Computed values

With r²SCAN+rVV10 shifted to the HSE06 gap, we obtain for Y2HfS5 (Cmcm) an onset of direct absorption at 1 per μm of 3.10 eV, a calculated onset above band gap of 0.38 eV, an onset of direct absorption at 10 per μm of 3.36 eV, a direct absorption at 589 nm of 0.00 per μm and an efficiency of an ideal solar cell 0.5 μm thick by direct absorption of 3.2 %. Calculations on monoclinic AgBr<sub>2</sub>C<sub>4</sub>O<sub>2</sub> (P2<sub>1</sub>/c) with r²SCAN+rVV10 shifted to the HSE06 gap yield an onset of direct absorption at 1 per μm of 4.14 eV, a calculated onset above band gap of 0.13 eV, an onset of direct absorption at 10 per μm of 4.21 eV, a direct absorption at 589 nm of 0.00 per μm and an efficiency of an ideal solar cell 0.5 μm thick by direct absorption of 0.0 %. With r²SCAN+rVV10 shifted to the HSE06 gap, we obtain for tetragonal Mg<sub>3</sub>MnTe<sub>4</sub> (P-4m2) an onset of direct absorption at 1 per μm of 3.41 eV, a calculated onset above band gap of 0.07 eV, an onset of direct absorption at 10 per μm of 3.70 eV, a direct absorption at 589 nm of 0.00 per μm and an efficiency of an ideal solar cell 0.5 μm thick by direct absorption of 1.6 %. With r²SCAN+rVV10 shifted to the HSE06 gap, we obtain for PuF5 (I4/m) an onset of direct absorption at 1 per μm of 3.88 eV, a calculated onset above band gap of 0.20 eV, an onset of direct absorption at 10 per μm of 5.69 eV, a direct absorption at 589 nm of 0.00 per μm and an efficiency of an ideal solar cell 0.5 μm thick by direct absorption of 0.1 %.